Calculated properties

When rhombohedral Nb3C2 [R3m, #160] is calculated with PBEsol+DMFT, the largest lasting moment of a d shell in the paramagnet is 0.078 μB, the largest instantaneous moment of a d shell is 1.692 μB and the mass enhancement of the quasiparticles is 1.072.

We ran r2SCAN meta-GGA on rhombohedral LaPtAl4Ge2 [R-3m, #166] (remark: without LO-TO splitting) and found that its highest zone-center phonon is 316 cm-1.